Simulation summary

Calculations on the etch step (*Si)SiCl3 + HCl(g) → *SiH + SiCl4(g) (HCl breaking the last Si-Si back bond; once the site has reacted with 2 HCl) on chlorine-passivated Si0.5Ge0.5(100)-2×1 surface with a single Cl bonded to every dimer atom (starting coordination of the Si site: 3 Cl at 2.04, 2.04, 2.04 Å + 1 Si at 2.38 Å, scissile bond 2.38 Å, A_cell = 1.22 nm²) with r²SCAN+rVV10 (remark: includes the strain of a crowded layer; may include the relief of strain in an etched pit; one random arrangement of the alloy) yield a length of the new Si-H bond in the product of 1.48 Å.